Calculated properties

formula  symmetry  case  theory  remark  result
clean Cu(111)  -  ordered monolayer of the alkyne C14H26 (R-C≡CH → RCC* + ½ H2, R = dodecyl), Γ = 5.21 molecules nm⁻², 2/cell  optB88-vdW on rev-vdW-DF2 geometries  not checked against measurements  reaction energy per molecule (from the uncoated surface and the gas, negative if favourable) -1.97 eV
AlSc  Pm-3m  interstitial hydrogen atom, energetically preferred site, H with 2 Al and 4 Sc neighbors, referenced to H2 gas  r2SCAN  not checked against measurements  solution energy (without zero-point energy) 0.23 eV; solution energy (with zero-point energy) 0.24 eV
gas-phase dissociation Zr(vinyl)Cl3⁻ → ZrCl3 + C2H3⁻  -  -  ωB97M-V//ωB97X-D3(BJ)  not checked against measurements  dissociation energy at 0 K 4.06 eV
amorphous InGaZnO4  -  H atom (neighbours In at 1.78 Å (which has 4 O), In at 2.06 Å (5 O); nearest O at 2.45 and 2.71 Å) at an O vacancy holding two H (charge +2; as one H on metal and a hydroxyl; the missing O was bonded to 3 In; nearest metals In at 2.0 Å, In at 2.1 Å, In at 2.3 Å, Zn at 3.1 Å and In at 3.2 Å)  HSE06 on r2SCAN geometries  such values missed their lab check, which had only other elements; a learned potential made the glass  quadrupole coupling C_Q of ²H 0.062 MHz; field-gradient asymmetry η 0.20